First-principles data

LiAgMgS2 in P3m1 | evGW0 | calculated Eg: 3.00 eV
LuAuS2 in Pnma, orthorhombic | DFT (r2SCAN) | ρ_calc: 7.99 g/cm³ | energy of cohesion: 4.87 eV per atom
NbRh2B2 in Cc, monoclinic | DFT (r2SCAN) | magnetic moment per atom: 0.00 μ_B/atom
HgCdSiTe4 in I-4 | r2SCAN+rVV10 | V/N: 32.1 Å³/atom
full-Heusler Co2VSn | DFT (r2SCAN) | ρ_calc: 8.95 g/cm³ | energy relative to the most stable decomposition products: -2 meV/atom | energy of cohesion: 4.43 eV per atom | D(EF): 0.91 per eV per atom
NaBe4P3 in P-3m1, trigonal | DFT (r2SCAN) | electronic dielectric constant: 7.76
TlBaI3 in Pnma, orthorhombic, temperature: 250 | Boltzmann equation in PET-MAD, on a structure that the potential relaxed and DFT didn't | average phonon thermal conductivity at 250 K from Boltzmann transport with an ML potential: 0.27 W/m-K | κph at 250 K along the most thermally conductive direction, from the BTE using a machine learning potential (MLP): 0.28 W/m-K | smallest principal value of the MLIP-based BTE lattice thermal conductivity tensor at 250 K: 0.25 W/m-K | lattice thermal conductivity anisotropy ratio κ_max/κ_min at 250 K (BTE, machine-learned potential): 1.10 | average isotopically pure lattice thermal conductivity at 250 K (BTE, machine-learning potential): 0.27 W/m-K | mean frequency-normalised phonon linewidth at 250 K from MLIP-based Boltzmann transport: 7.7 %
PbPtF6 in R-3m, rhombohedral | r2SCAN+rVV10 | V/N: 13.3 Å³/atom